Simulation summary

Mg on Mo's site in free-standing monolayer 2H-MoSe2 / r2SCAN+rVV10 (remark: a lower bound, as the guest's own compounds aren't counted; not checked against measurements) / neutral defect formation energy under Mo-rich conditions, with μ_Mg referenced to hcp Mg: 2.87 eV / neutral defect formation energy under Se-rich conditions, with μ_Mg referenced to hcp Mg: 0.83 eV
amorphous Ga-Zn-O with Ga:Zn = 1:1, Ga atom (bonded to 4 O; 2.76 Å from the defect) at an O vacancy holding one H (charge +1; as H on metal; the missing O was bonded to 1 Ga and 3 Zn; nearest metals Ga at 1.9 Å, Zn at 2.1 Å, Zn at 2.7 Å, Ga at 2.8 Å and Zn at 3.1 Å) / r2SCAN (remark: such values missed their lab check; a learned potential made the glass) / ⁷¹Ga quadrupole coupling C_Q (eQV_zz/h): 20.1 MHz / electric-field-gradient (EFG) asymmetry η: 0.63